| formula | space group | theory | computed smallest valence-to-conduction band gap at the same k-point [eV] |
|---|---|---|---|
| Y3ScO6 | R-3 | r2SCAN | 5.197 |